Compound; Space group; Method; Energy of mixing from AlB3As4 and AlB3Sb4 in the Cm structure [meV/atom]
AlB₃SbAs₃; Cm; DFT-PBEsol; 55.68